ωB97M-V//r2SCAN+rVV10 predicts that the reaction O-H* + InMe3 → O-InMe2* + CH4 (InMe3 = trimethylindium) on amorphous SiO2 with 4.1 OH/nm² (1.45 nm² cell) (remark: not checked against measurements; one patch of a glass that a learned potential made; the slab has a lower form) has an energy of the adsorbed products relative to the separated reactants of -2.01 eV, an E(separated products) − E(separated reactants) of -1.85 eV and a by-product desorption energy of 0.16 eV. rev-vdW-DF2//r2SCAN+rVV10 gives the reaction aniline → C6H6N* + H* (by C-H scission) on bare tungsten(110) (1.13 nm² cell) (remark: not checked against measurements) an energy of the adsorbed products relative to the separated reactants of -3.28 eV. optB88-vdW//rev-vdW-DF2 predicts that the CHC(CF3)O* + O* → CC(CF3)O* + OH* step on the (211) surface of Rh (remark: not checked against measurements) has a reaction energy at infinite separation of the adsorbed species of -0.68 eV. RPBE//rev-vdW-DF2 gives SiI* + H* → HI* + Si* on NiSi (111), mixed Ni–Si terminated surface (remark: not checked against measurements) a reaction energy at infinite separation of the adsorbed species of 1.57 eV. rev-vdW-DF2 predicts that SiH2N(CH3)2* decomposition to N(CH3)2* + SiH2* on an Ni-terminated δ-Ni2Si(100) slab with axes labelled so that b < a < c (remark: not checked against measurements) has a reaction energy at infinite separation of the adsorbed species of 0.54 eV. RPBE//rev-vdW-DF2 gives the reaction CH2* + O* → CH* + OH* on Mo(321) (remark: not checked against measurements) a reaction energy at infinite separation of the adsorbed species of 0.08 eV. rev-vdW-DF2 predicts that the reaction Rh(CH2CHCH2)(CH2CHCH)* → Rh(CH2CHCH2)* + CH2CHCH* on Al/Rh-terminated RhAl(110) (remark: this method puts whole depositions too far uphill) has a reaction energy at infinite separation of the adsorbed species of 1.11 eV. rev-vdW-DF2 predicts that the conversion of H2O* + O* into 2 OH* on the Ru(10-11) slab (remark: not checked against measurements) has a reaction energy at infinite separation of the adsorbed species of -0.23 eV.